DFT results

Task: estimate the DFT (PBE) result for the zinc-blende CdO(110) surface (film 7.2 angstroms in thickness).
Answer: VBM depth below vacuum 5.66 eV